Computed values

formula & symmetry & case & theory & remark & result \\
\hline
4H-SiC & - & niobium on the silicon site, polytype 4H, cubic (k) Si site, charge state +1, N$_{def}$ = 1E20 cm^-3, carrier scattering of phonons omitted & PBEsol (partly with r²SCAN force constants) + T-matrix and Boltzmann transport & the same calculation in r2SCAN missed its lab check on dopants that give free carriers; the defect's scattering is probably a little low; from a small supercell, whose images affect the defect strongly & mean phonon relaxation rate due to defect scattering at 2 THz 1.0 ns⁻¹; mean phonon relaxation rate due to defect scattering at 3 THz 9.7 ns⁻¹; mean phonon relaxation rate due to defect scattering at 4 THz 160 ns⁻¹; mean phonon relaxation rate due to defect scattering at 6 THz 180 ns⁻¹; mean phonon relaxation rate due to defect scattering at 8 THz 88 ns⁻¹; mean phonon relaxation rate due to defect scattering at 12 THz 72 ns⁻¹ \\
diamond (C) & - & magnesium substitutional, net charge -2 per defect, number density 1 x 10^20/cm^3, scattering by free charge carriers excluded & HSE06 (partly with r²SCAN force constants) + T-matrix and Boltzmann transport & the same calculation in r2SCAN missed its lab check on dopants that give free carriers; from a small supercell, whose images affect the defect strongly & mean phonon relaxation rate due to defect scattering at 4 THz 0.53 ns⁻¹; mean phonon relaxation rate due to defect scattering at 6 THz 4.0 ns⁻¹; mean phonon relaxation rate due to defect scattering at 8 THz 49 ns⁻¹; mean phonon relaxation rate due to defect scattering at 12 THz 110 ns⁻¹; mean phonon relaxation rate due to defect scattering at 16 THz 170 ns⁻¹; mean phonon relaxation rate due to defect scattering at 24 THz 120 ns⁻¹ \\
wurtzite AlN & P6$_{3}$mc & tantalum on the aluminum site, neutral charge state, spin moment 2 μ$_{B}$, defect density 1×10²⁰ cm⁻³ & PBEsol (partly with r²SCAN force constants) + T-matrix and Boltzmann transport & the same calculation in r2SCAN missed its lab check; leaves out scattering by the defect's spin or reorientation & mean phonon relaxation rate due to defect scattering at 2 THz 13 ns⁻¹; mean phonon relaxation rate due to defect scattering at 3 THz 460 ns⁻¹; mean phonon relaxation rate due to defect scattering at 4 THz 270 ns⁻¹; mean phonon relaxation rate due to defect scattering at 6 THz 130 ns⁻¹; mean phonon relaxation rate due to defect scattering at 8 THz 110 ns⁻¹; mean phonon relaxation rate due to defect scattering at 12 THz 99 ns⁻¹ \\
beta-Ga$_{2}$O$_{3}$ & C2/m & zirconium on the gallium site, q = +1 defects on Ga(oct) sites at 1E20/cm³, excl. free-carrier scattering & r²SCAN + T-matrix and Boltzmann transport & this method missed its lab check on dopants that give free carriers; the defect's scattering is probably a little low; the longest shear waves are probably too slow & mean phonon relaxation rate due to defect scattering at 1 THz 0.16 ns⁻¹ \\
wurtzite GaN & P63mc & B on Ga's site, neutral, 1e20 defects/cm³ & PBEsol (partly with r²SCAN force constants) + T-matrix and Boltzmann transport & the same calculation in r2SCAN missed its lab check; from a small supercell, whose images affect the defect strongly & mean phonon relaxation rate due to defect scattering at 1 THz 0.053 ns⁻¹; mean phonon relaxation rate due to defect scattering at 1.5 THz 0.26 ns⁻¹; mean phonon relaxation rate due to defect scattering at 2 THz 0.82 ns⁻¹; mean phonon relaxation rate due to defect scattering at 3 THz 4.0 ns⁻¹; mean phonon relaxation rate due to defect scattering at 4 THz 15 ns⁻¹; mean phonon relaxation rate due to defect scattering at 6 THz 56 ns⁻¹ \\
zinc-blende GeSi & F-43m & Se on Ge's site, ordered model, charge +1, 1 unpaired electron, no free-carrier scattering, 1e20 defects/cm³ & r²SCAN + T-matrix and Boltzmann transport & this method missed its lab check on dopants that give free carriers; leaves out scattering by the defect's spin or reorientation; the real, disordered material conducts heat much less well & mean phonon relaxation rate due to defect scattering at 0.5 THz 0.094 ns⁻¹; mean phonon relaxation rate due to defect scattering at 1 THz 1.8 ns⁻¹; mean phonon relaxation rate due to defect scattering at 1.5 THz 14 ns⁻¹; mean phonon relaxation rate due to defect scattering at 2 THz 87 ns⁻¹; mean phonon relaxation rate due to defect scattering at 3 THz 73 ns⁻¹; mean phonon relaxation rate due to defect scattering at 4 THz 48 ns⁻¹ \\
ZnInGaO$_{4}$ & R3m & lithium on the zinc site, ordered host, 1×10²⁰ defects per cm³ in charge state -1, excluding free-carrier scattering & r²SCAN + T-matrix and Boltzmann transport & this method missed its lab check on dopants that give free carriers; the defect's scattering is probably a little low; the real, disordered material conducts heat much less well & mean phonon relaxation rate due to defect scattering at 0.5 THz 0.0057 ns⁻¹; mean phonon relaxation rate due to defect scattering at 1 THz 0.098 ns⁻¹; mean phonon relaxation rate due to defect scattering at 1.5 THz 0.52 ns⁻¹; mean phonon relaxation rate due to defect scattering at 2 THz 2.0 ns⁻¹; mean phonon relaxation rate due to defect scattering at 3 THz 24 ns⁻¹; mean phonon relaxation rate due to defect scattering at 4 THz 39 ns⁻¹ \\
zinc-blende BP & F-43m & F on P's site, charge +1, 1 unpaired electron, F relaxed off the site, no free-carrier scattering, 1e20 defects/cm³ & r²SCAN + T-matrix and Boltzmann transport & this method missed its lab check on dopants that give free carriers; leaves out scattering by the defect's spin or reorientation & mean phonon relaxation rate due to defect scattering at 1.5 THz 0.33 ns⁻¹; mean phonon relaxation rate due to defect scattering at 2 THz 1.1 ns⁻¹; mean phonon relaxation rate due to defect scattering at 3 THz 8.6 ns⁻¹; mean phonon relaxation rate due to defect scattering at 4 THz 160 ns⁻¹; mean phonon relaxation rate due to defect scattering at 6 THz 110 ns⁻¹; mean phonon relaxation rate due to defect scattering at 8 THz 150 ns⁻¹ \\
MgO & Fm-3m & Ce on Mg's site, charge +2, no free-carrier scattering, 1e20 defects/cm³ & HSE06 (partly with r²SCAN force constants) + T-matrix and Boltzmann transport & the same calculation in r2SCAN missed its lab check on dopants that give free carriers; the defect's scattering is probably a little low & mean phonon relaxation rate due to defect scattering at 2 THz 3.0 ns⁻¹; mean phonon relaxation rate due to defect scattering at 3 THz 32 ns⁻¹; mean phonon relaxation rate due to defect scattering at 4 THz 370 ns⁻¹; mean phonon relaxation rate due to defect scattering at 6 THz 120 ns⁻¹; mean phonon relaxation rate due to defect scattering at 8 THz 150 ns⁻¹; mean phonon relaxation rate due to defect scattering at 12 THz 230 ns⁻¹ \\
wurtzite ZnO & P63mc & interstitial Li, charge +1, no free-carrier scattering, 1e20 defects/cm³ & r²SCAN + T-matrix and Boltzmann transport & this method missed its lab check on dopants that give free carriers; the defect's scattering is probably a little low & mean phonon relaxation rate due to defect scattering at 1.5 THz 1.4 ns⁻¹; mean phonon relaxation rate due to defect scattering at 2 THz 5.8 ns⁻¹; mean phonon relaxation rate due to defect scattering at 3 THz 53 ns⁻¹; mean phonon relaxation rate due to defect scattering at 4 THz 64 ns⁻¹ \\
zinc blende AlP & - & antimony on the phosphorus site, neutral charge state, defect density 1×10²⁰ cm⁻³ & HSE06 (partly with r²SCAN force constants) + T-matrix and Boltzmann transport & the same calculation in r2SCAN missed its lab check & mean phonon relaxation rate due to defect scattering at 1 THz 0.51 ns⁻¹; mean phonon relaxation rate due to defect scattering at 1.5 THz 4.3 ns⁻¹; mean phonon relaxation rate due to defect scattering at 2 THz 37 ns⁻¹; mean phonon relaxation rate due to defect scattering at 3 THz 160 ns⁻¹; mean phonon relaxation rate due to defect scattering at 4 THz 81 ns⁻¹; mean phonon relaxation rate due to defect scattering at 6 THz 75 ns⁻¹ \\
α-Al$_{2}$O$_{3}$ & - & gallium on the aluminum site, q = -2, Ga relaxed off-site, no electron–phonon scattering, defect density 1e20 cm⁻³ & r²SCAN + T-matrix and Boltzmann transport & this method missed its lab check on dopants that give free carriers; the defect's scattering is probably a little low & mean phonon relaxation rate due to defect scattering at 2 THz 1.9 ns⁻¹; mean phonon relaxation rate due to defect scattering at 3 THz 77 ns⁻¹; mean phonon relaxation rate due to defect scattering at 4 THz 100 ns⁻¹; mean phonon relaxation rate due to defect scattering at 6 THz 170 ns⁻¹; mean phonon relaxation rate due to defect scattering at 8 THz 210 ns⁻¹; mean phonon relaxation rate due to defect scattering at 12 THz 240 ns⁻¹ \\